Computed values

Mg4SiGe (R-3m, #166), point defect Ge_{Si}[0], +1.6% biaxial strain in the (0001) plane (cubic {111}), 24-atom supercell, referenced to the pure elements by PET-OMat-S (machine-learned potential) → defect formation enthalpy ΔH_f -0.38 eV